Computed values

* La2CuScSe5 in Cmc21: r2SCAN shifted to the HSE06 gap refractive index at 589 nm (along a) 3.00, refractive index at 589 nm (along b) 3.26, refractive index at 589 nm (along c) 3.09
* Ru2TaGe in I4/mmm: DFT (r2SCAN) mean interband ε2 from 800 to 2500 nm 11
* BiGaF6 in R-3: hybrid DFT (HSE06) calculated band gap 6.4 eV
* CrMgB₄ in No. 119: DFT (r2SCAN) mean Bader charge (Mg) 1.68 e, mean Bader charge (Cr) 1.08 e, mean Bader charge (B) -0.69 e
* Li₂NaBP₂O₈ in No. 2: DFT (r2SCAN) electron effective mass 0.58 m_e
* ordered In₀.₅Ga₀.₅AlO₃ in No. 15: DFT (r2SCAN) shear modulus 66.0 GPa, Young's modulus 168 GPa, Poisson ratio 0.28, density 4.79 g/cm³, hydrostatic bulk modulus 125 GPa, universal anisotropy index 0.75
* Al₂RaO₄ in No. 182: DFT (r2SCAN) mean Bader basin volume (Ra) 28.9 Å³, mean Bader basin volume (Al) 3.5 Å³, mean Bader basin volume (O) 17.8 Å³
* Pd5Au2Bi in I4/mmm: DFT (r2SCAN) elastic constant (C11) 191 GPa, elastic constant (C12) 128 GPa, elastic constant (C13) 144 GPa, elastic constant (C33) 182 GPa, elastic constant (C44) 54.9 GPa, elastic constant (C66) 30.0 GPa